Computed values

Formula, Space group, Case, Method, Total (electronic + ionic) dielectric constant, expt.
zinc-blende GaN, F-43m, "+2.4% biaxial strain in the (001) plane, other dimensions held", PBEsol, 11.4, "unstrained GaN (zincblende, F-43m): static permittivity = 9.4 (300 K)"
Sr₂ZrSnO₆, #87, uniaxial [001] strain of +0.8%, PBEsol, 25.8, -